Simulation summary

HSE06 on r2SCAN geometries predicts that an O atom (bonded to 3 In and 2 Zn; to 3 In and 1 Zn without the defect; 3.13 Å from the defect) at an O vacancy (charge +2; the missing O was bonded to 2 In and 2 Zn; nearest metals In at 2.1 Å, Zn at 2.6 Å, Zn at 2.6 Å, In at 2.7 Å and Zn at 3.2 Å) in amorphous In-Zn-O with In:Zn = 1:3 (remark: such values missed their lab check; a learned potential made the glass; includes a lasting rearrangement of the glass; the sign means little, as η is near 1) has a C_Q(¹⁷O) of -3.22 MHz. r2SCAN+rVV10//rev-vdW-DF2 predicts that the reaction Ir(cyclo[CCHCHCHCH])(CH2CHCHCH2)* → Ir(CH2CHCHCH2)* + cyclo[CCHCHCHCH]* on Ir(211) (remark: this method puts whole depositions too far uphill) has a reaction energy relative to isolated adsorbed species, without coadsorbate interactions of 0.00 eV. r2SCAN+rVV10//rev-vdW-DF2 gives the CH₂CHCH + O → CH₂CCH + OH reaction with all species adsorbed on Cu(111) (remark: the same calculation in rev-vdW-DF2 missed its lab check) a transition-state energy relative to the separately adsorbed reactants of 1.29 eV. DFT (PBEsol) predicts that the band of the symmetric Si-N stretch of NH bonded to two Si (mixed with the rock of CH3 bonded to Si; symmetric Si-C stretch of CH3 bonded to Si; one mode per cell) at the reacting site after the step N-H* + SiMe2(NMe2)2 → N-SiMe2(NMe2)* + HNMe2 on β-Si₃N₄(0001) surface terminated with 6.0 NH₂ and 6.0 NH per nm² (1.5 nm² surface cell) (remark: such values missed their lab check in r2SCAN+rVV10; the product may have lower forms; less sure, as it couples to atoms that were held) has a harmonic frequency of 686 cm⁻¹. PBEsol ΔSCF on r2SCAN+rVV10 geometries gives a surface N atom (bonded to 5 Ti, and to C of the adsorbate; 0.3 Å above the adsorbate-free surface's top heavy atom) beside intact adsorbed CF3COOH on pristine TiN(100) (adsorbed at an areal density of 0.86/nm²) (remark: its lab check passed, but had no case like this; at best metastable, as a reacted form is lower) a N 1s core-level binding energy relative to E_F (calibrated against one experimental peak) of 397.85 eV and an E_B(N 1s) − E_B(substrate N 1s) of 0.41 eV. optB88-vdW//rev-vdW-DF2 gives ring fragment cyclo[C(CH₂CH₃)CH₂CH₂CHCH] adsorbed on the Si-terminated NiSi₂(111) facet (remark: the same calculation in rev-vdW-DF2 missed its lab check) a formation energy ΔE_f with respect to gaseous CH₄ and H₂ of 5.01 eV. r2SCAN+rVV10 on rescaled r2SCAN geometries predicts that boron trapped by the aluminum vacancy in nickel monoaluminide (Pm3̄m) (remark: not checked against measurements; the lone vacancy reconstructs, with one Ni atom moved from its own site to a site of Al) has a log₁₀(N_vac/N_host) for a trapped B fraction of 0.5 at T = 100 °C of -41.2, a log₁₀(N_vac/N_host) for a trapped B fraction of 0.5 at T = 400 °C of -22.9 and a log₁₀(N_vac/N_host) for a trapped B fraction of 0.5 at T = 800 °C of -14.5. RPBE ΔSCF on r2SCAN+rVV10 geometries predicts that a surface Ti atom (bonded to 6 Si, and to O and C of the adsorbate; 0.1 Å above the adsorbate-free surface's top heavy atom) beside intact adsorbed CO on bare (001) surface of C54-TiSi₂ (adsorbed at an areal density of 0.64/nm²) (remark: its lab check passed, but had no case like this; the thin slab distorts; the surface is metastable, as it has a lower form; its calibration, in a metal, may not carry over) has a Ti 2p3/2 core-level binding energy relative to E_F (calibrated against one experimental peak) of 454.09 eV. r2SCAN-D4//ωB97X-D3(BJ) gives the gas-phase dissociative ionization e⁻ + HfCp2(NH2) → HfCp(NH2) + Cp⁺ + 2 e⁻ (remark: not checked against measurements) a reaction threshold energy from thermochemistry at 0 K of 12.86 eV. harmonic transition-state theory on optB88-vdW//rev-vdW-DF2 predicts that transfer of the CH₃C(CH)CHC(CH₂)CH₃ ligand from adsorbed Ru(CH₃C(CH)CHC(CH₂)CH₃) to the Ru(0001) surface, giving Ru* and CH₃C(CH)CHC(CH₂)CH₃* (remark: the same calculation in rev-vdW-DF2 missed its lab check on barriers) has a log10 k_fwd (s⁻¹) at 200 °C of 6.9, a log10 k_fwd (s⁻¹) at 300 °C of 7.8, a log10 k_fwd (s⁻¹) at 400 °C of 8.5 and a log10(k_rev/s⁻¹) at 300 °C, per site at unit coverages of 5.5. HSE06 (partly with r2SCAN force constants) + T-matrix and Boltzmann transport gives Mo_Ge in diamond-cubic germanium (neutral charge state, spin moment 2 μ_B, defect density 1×10²⁰ cm⁻³) (remark: the same calculation in r2SCAN missed its lab check; leaves out scattering by the defect's spin or reorientation; from a small supercell, whose images affect the defect strongly) an average inverse relaxation time for phonon-defect scattering at 0.5 THz (force-constant change ΔK only) of 0.045 ns⁻¹, an average inverse relaxation time for phonon-defect scattering at 1 THz (force-constant change ΔK only) of 0.84 ns⁻¹, an average inverse relaxation time for phonon-defect scattering at 1.5 THz (force-constant change ΔK only) of 6.6 ns⁻¹, an average inverse relaxation time for phonon-defect scattering at 2 THz (force-constant change ΔK only) of 100 ns⁻¹, an average inverse relaxation time for phonon-defect scattering at 3 THz (force-constant change ΔK only) of 63 ns⁻¹ and an average inverse relaxation time for phonon-defect scattering at 4 THz (force-constant change ΔK only) of 13 ns⁻¹. harmonic transition-state theory on RPBE//rev-vdW-DF2 gives the reaction Al(CH3)3* + TiBr4* → Al(CH3)3Br* + TiBr3* on Al-terminated Al3Ti(110) (remark: the program warned about an electronic state) a log10 of the forward rate coefficient in s⁻¹ per surface site at 200 °C, for unit coverages of the reactants of 1.3, a log10 of the forward rate coefficient in s⁻¹ per surface site at 300 °C, for unit coverages of the reactants of 3.4, a log10 of the forward rate coefficient in s⁻¹ per surface site at 400 °C, for unit coverages of the reactants of 4.8 and a log10(k_rev/s⁻¹) at 300 °C, per site at unit coverages of 2.3. r2SCAN+rVV10 gives monoclinic (P21/c) ZrO2 with Ga on 3.12% of the cation sites, Sc on 3.12% of the cation sites and compensating vacancies on 1.56% of the O sites (stress-free, one quasi-random Zr30GaScO63 cell) a mean q_B(Ga) of 1.99 e, a mean q_B(Zr) of 2.68 e, a mean q_B(Sc) of 2.12 e and a mean q_B(O) of -1.34 e. DD-r2SCAN gives Sr_Al in wurtzite aluminum nitride (P6₃mc) (lowest-energy configuration for each charge state) (remark: not checked against measurements) a relaxation volume (charge state +1, electron reservoir at the VBM) of 16.3 Å^3, an Ω_rel for q = +1 with E_F at the conduction-band minimum of 23.3 Å^3, a ∂E^f/∂ε_biax, (001) plane, tensile ε > 0, q = +1, E_F = VBM of -242 meV/%, a strain sensitivity of the defect formation energy under [100] uniaxial tensile stress, signed minimum over orientations (q = +1, Fermi level at VBM) of -92 meV/% and a formation energy change per unit tensile strain under [100] uniaxial stress, highest value over orientations, q = +1, E_F at the valence band maximum of -83 meV/%. r2SCAN+rVV10 gives a wurtzite ZnO(0001) capacitor with short-circuited Ir(111) electrodes (8-cation-layer monodomain film, abrupt interfaces, face-centered cubic iridium strained to match, polarization pointing from the first layer to the last) (remark: not checked against measurements) an out-of-plane polar offset Δz(cation–anion) at cation plane 7 of 0.65 Å and an out-of-plane polar offset Δz(cation–anion) at cation plane 8 of 0.72 Å. r2SCAN+rVV10//rev-vdW-DF2 gives CC(O)O(ads) → CO₂(ads) + C(ads) on Rh(211) (remark: the same calculation in rev-vdW-DF2 missed its lab check; the slab's lower magnetic state isn't used) an activation barrier relative to the adsorbed reactant of 0.93 eV. transition-state theory on HSE06-D3(BJ)//r2SCAN+rVV10 gives the reaction Si2H5* → SiH(SiH3)* + H* (decomposition of an adsorbed fragment; the group's H moves to a surface Si atom that is two bonds from its site, and its Si atom bonds to a surface Si atom that is two bonds from its site) at the two atoms of one dimer (Si-Si2H5 and Si-H) on otherwise clean Si(001)-2×1 (2.36 nm² cell) (remark: r2SCAN+rVV10 missed its lab check on barriers; a bare dimer is flat rather than buckled in some state; a lower path may exist; its electronic state is in doubt; other bonds change too) a lg(k/s⁻¹) at 400 °C of 5.5, a lg(k/s⁻¹) at 600 °C of 7.5, a lg(k/s⁻¹) at 800 °C of 8.8 and a lg(k/s⁻¹) at 1000 °C of 9.6. HSE06//r2SCAN+rVV10 predicts that Cl/InP(110) with 5.4 Cl atoms nm⁻² adsorbed on the originally clean surface (1.47 nm² supercell) (remark: a rebuilt layer, which a real surface needn't reach; r2SCAN+rVV10 missed its lab check on level shifts) has a vacuum level offset between the modified and unmodified surfaces (modified minus unmodified), referenced to the bulk-like region of the slab of 1.59 eV. HSE06 hybrid DFT gives an adatom of Mo on the Se face on free-standing monolayer MoSSe (Janus 2H) (remark: the same atoms are lower as another defect; such values missed their lab check) an ε(0/+) − E_v of 1.08 eV, an E_c − ε(0/+) of 1.03 eV, a defect level ε(+1/0) with respect to the vacuum level of -4.99 eV, an ε(-/0) − E_v of 2.57 eV, an E_c − ε(-/0) of -0.47 eV and a defect level ε(0/-1) with respect to the vacuum level of -3.49 eV. r2SCAN+rVV10 gives C interstitial within a freestanding 2H-WSe₂ monolayer (remark: the same atoms are lower as another defect; not checked against measurements) a formation energy when neutral (from graphite) of 3.70 eV. LAK on r2SCAN geometries predicts that an O atom (bonded to 3 In; 2.94 Å from the defect) at interstitial H (charge -1; as a hydroxyl; nearest metals In at 2.5 Å, In at 2.6 Å, In at 2.6 Å, In at 2.7 Å and In at 3.0 Å) in amorphous In-Zn-O with In:Zn = 5:1 (remark: such values missed their lab check; a learned potential made the glass; it may ionize in a larger cell; metals trap two of the electrons, and in HSE06 such forms are almost never as stable as charge +1; includes a lasting rearrangement of the glass) has a C_Q(¹⁷O) of 4.60 MHz. RPBE + defect scattering theory predicts that Ag_Sc in scandium trialuminide (Pm3̄m) (remark: not checked against measurements) has a residual resistivity increase per at.% of defects, dilute limit of 19.7 μΩ cm per at.%. PBE0-D3(BJ)/SMD//B3LYP-D4 with no outer waters and a literature proton hydration energy gives the aqueous equilibrium [MoO2(C2H3O2)(OH)(H2O)2] ⇌ [MoO3(C2H3O2)]⁻ + 2 H2O + H⁺ (ligand, in any protonation state: acetate) (remark: the same calculation in ωB97M-V/SMD missed its lab check; the method's mean absolute error on like measurements is 4.1 log units) an acid dissociation exponent at 25 °C of -1.3. ωB97M-V//ωB97X-D3(BJ) predicts that the gas-phase reaction HfCpCl3 + Si(CH3)(OSiH3)3 → Hf(CH3)Cl3 + Si(OSiH3)3(cyclo[CHCHCHCHCH]) (second reactant: a molecular model of a methyl; surface modeled: a low-k organosilicate) (remark: not checked against measurements; another of the model's groups binds in the highest saddle, which may lie too low; part of the path wasn't followed, so the barrier may be higher) has an enthalpic barrier at 298 K from infinitely separated reactants along the singlet reaction path of 223.9 kJ mol⁻¹. B2GP-PLYP-D3(BJ)//ωB97X-D3(BJ) gives dissociative electron attachment to gas-phase GeHFCl₂ yielding GeHCl₂⁻ + F (remark: not checked against measurements) a reaction threshold energy from thermochemistry at 0 K of 2.30 eV. r2SCAN+rVV10 predicts that SiMe2(NMe2)2 adsorbed on bare β-Ga2O3(010) (coverage 0.73 per nm², intact) (remark: the surface is metastable, as it has a lower form; at best metastable, as a reacted form is lower in r2SCAN+rVV10) has a shortest adsorbate–surface N–Ga distance of 2.09 Å, a maximum change in Si–N bond length upon adsorption of 0.111 Å, a maximum change in C–N bond length upon adsorption of 0.057 Å and a maximum change in Si–C bond length upon adsorption of -0.024 Å. DFT (PBEsol) gives a freestanding 0.4 nm (0001) film of cobalt (P6₃/mmc) (2-atomic-layer-thick film) (remark: this method missed its lab check on elements' work functions) a work function of 5.15 eV. transition-state theory on optB88-vdW//r2SCAN+rVV10 predicts that tetrakis(dimethylamido)zirconium adsorbed on a full inhibitor layer of (dimethylamino)trimethylsilane (bound by SiMe3(NMe2) + H* → SiC3H9* + C2H7N; 3.0 per nm²), less one molecule per cell, on hydroxylated m-ZrO₂(1̄11) surface (4.5 bridging OH/nm²) (surface cell area 1.33 nm², p = 10 Pa) (remark: not checked against measurements; with estimated vibrations) has a log10 of the fractional coverage of physisorbed or chemisorbed intact molecules in equilibrium with the gas at 250 °C, not counting reactions of -8.1. LDA + Kubo-Greenwood on PBEsol geometries gives amorphous-phase W₆₀N₁₅O₂₅ (melt-quenched, static structure) (remark: the same calculation in r2SCAN missed its lab check on glasses; its elements have begun to separate, so it may depend on the cell's size; a learned potential made the glass) a residual resistivity ρ_0 of 256 μΩ cm. r2SCAN+rVV10 gives Gd-doped tetragonal (P42/nmc) ZrO₂ with Gd on 6.25% of cation sites and compensating vacancies on 1.56% of O sites (fully relaxed, single Zr₃₀Gd₂O₆₃ SQS) (remark: not checked against measurements) a polycrystalline bulk modulus in the Hill approximation of 193 GPa and a modulus of rigidity (Hill average) of 76 GPa. HSE06 ΔSCF gives a Si atom (bonded to 4 O at 1.60 to 1.65 Å; 4.8 Å from the defect's centre; 3.0 Å into the amorphous SiO2 from the interface) at interstitial H (charge +1; 4.8 Å into the amorphous SiO2 from the interface) in a stack of SiO2 on Si0.5Ge0.5(001) strained to Si (remark: atoms' shifts narrowly missed their lab check; one small model of the interface; the alloy is an ordered stand-in; the frozen core made Si's shifts 12% too large in test molecules) a Si 2p BE shift vs. the same atom without the defect of 0.69 eV. rev-vdW-DF2//r2SCAN+rVV10 predicts that the etch reaction LaF3(s) + 2 Hhfac(g) → LaF(hfac)2(g) + 2 HF(g) of LaF₃ in its bulk form (P-3c1) (remark: only r2SCAN+rVV10 has a lab check's verdict) has an overall reaction energy per atom removed of 3.18 eV.